Computed values

According to GGA-PBEsol, Co at the Σ3 (111)[1-10] symmetric tilt grain boundary (coherent twin) in fcc Cu (substituting for Cu, 1.51 solute atoms per nm²) (remark: the solute's site lies off the boundary plane) has a magnetic moment of the Co solute of 1.18 Bohr magnetons.
At the r2SCAN on rescaled PBEsol geometries level, a free-standing 0.8 nm thick (111) film of Co [Fm-3m] (4 atomic layers, 300 K, current along [1-21]) (remark: not checked against measurements; a lower magnetic state may have been missed) shows a ballistic conductance divided by width (Gb/W) of 12.4 G₀/nm, a G_ballistic/A of 1.19 ×10¹⁵ S/m², a ballistic conductance per unit area relative to bulk of 0.936, a conductivity normalised by its bulk value at the same constant τ of 0.908 and a percentage of ballistic conductance carried by majority-spin electrons of 45 %.